Calculated properties

Compound & Space group & Theory & Result \\
\hline
orthorhombic YPdGa intermetallic & Pnma, no. 62 & r2SCAN & solar absorptance αs (flat surface) 40 %; plasmonic quality factor −ε1/ε2 at 350 nm 0.00; reflectivity at 350 nm 38 %; light transmittance τv of a layer of thickness 10 nm under daylight illumination 37 %; polarised reflectance contrast ΔR at 350 nm 3 points; ratio of the two largest principal plasma energies (smaller/larger) 0.99 \\
hexagonal lithium aluminum silicide (LiAlSi) & P6_3mc, no. 186 & PBEsol & density 2.06 g/cm³; Fermi-level density of states 0.04 per eV per atom \\
orthorhombic Ge6Ir2Pt2S7 & Cmc2_1, no. 36 & r2SCAN & density 7.86 g/cm³; decomposition energy ΔEd (compound minus competing phases) 22 meV atom⁻¹; cohesive energy 4.66 eV atom⁻¹ \\
orthorhombic titanium chromium silicide (TiCrSi4) & F222, no. 22 & r2SCAN & density 4.55 g/cm³; cohesive energy 4.79 eV atom⁻¹; Fermi-level density of states 0.485 per eV per atom \\